compound; system; method; remark; result
Ge(100)-2×1 covered by OH and H (one each per dimer), same-side OH arrangement along the dimer row; reaction O-H* + ZrCp(NMe2)3 → O-Zr(C5H5)(NMe2)2* + HNMe2 (first ligand exchange), 1.28 nm² surface cell; r2SCAN+rVV10; "this method missed its lab check on barriers; no saddle was found; the barrier from the intact adsorbed state is unknown"; "reaction barrier referenced to the starting point of the path 0.00 eV; overall barrier height, largest energy difference between any state and a later, higher one, counting desorption 0.82 eV"
low-cristobalite SiO2(101) carrying 4.9 single (Q³) SiOH groups per 100 Å²; "reaction O-AlMe2* + MeOH → O-AlMe(OMe)* + CH4 (co-reactant's ligand exchange; following O-H* + AlMe3 → O-AlMe2* + CH4; the grafted Al is bonded to one O and one OH of the surface), 1.63 nm² supercell"; HSE06-D3(BJ)//r2SCAN+rVV10 with a ωB97M-V cluster correction; r2SCAN+rVV10 missed its lab check on barriers; "E_act (adsorbed reactants → TS) 1.01 eV; barrier height measured from the separated reactants 0.08 eV; back-reaction barrier from the surface-bound products 1.39 eV"